Simulation summary

At the HSE06 level, In2Au3Pd2 in C2/m, #12 shows a V/N of 18 A^3/atom. According to revM06, H4NiO2I2 in Pmna (at 2.5 GPa) (remark: doubtful) has a real part of the complex refractive index at 193 nm of 2.288. At the PBEsol level, CoPtFe3Mn3 in P4mm, #99 ((001) biaxial strain, ε = -0.75%) (remark: doubtful) shows a total magnetic moment per atom of 0.7 μ_B/atom. According to MACE-MPA-0 (machine-learned potential), SnCaTeO6 in P312, #149 has a second-order elastic constant C44 of 39.48 GPa, a Poisson's ratio from the Hill-averaged bulk and shear moduli of 0.282, a longitudinal sound speed in the polycrystalline material of 5.654 km s⁻¹, a transverse wave speed cT in a polycrystalline solid of 3.114 km s⁻¹ and an elastic Debye temperature θD of 428.6 K. At the rVV10 level, NiOF3 in C2/m shows a total magnetic moment per atom of 0.4 μ_B/atom. At the PBEsol+DMFT level, Fe2Si in P-3m1, #164 (-1.6% [0001] uniaxial strain) shows a highest long-lived on-site d-electron moment in the paramagnetic (PM) phase of 2.292 μ_B and a maximum instantaneous local moment of a d shell of 2.566 μ_B. At the BEEF-vdW level, Y2Ru3Au in R-3m shows a formation enthalpy of -0.3 eV/atom. According to r²SCAN, NaRbO6 in C2/m, #12 has a mass density of 2.827 g cm⁻³, a mean nearest-neighbor separation of 1.625 Å, a lattice parameter a of 6.811 Å, a b of 5.423 Å, a cell length c of 6.527 Å and a lattice angle β of the conventional cell of 94.93 deg. According to r²SCAN, Zr2C in P-3m1, #164 has a formation enthalpy of -0.7 eV/atom. According to LDA, GaAl3Ge4Se4 in R-3m, #166 has an electron band mass of 0.35 m_0. According to r2SCAN+SOC, CuNaI6 in P-1, #2 has an electron band mass of 1.13 m_0. According to r²SCAN, GaNiMn in P6_3/mmc, #194 has a DOS within ~0.2 eV of EF of 0.392 states/eV per atom, a spin polarization near the Fermi level of -3.87 % and a largest on-site spin moment of 3.838 μ_B.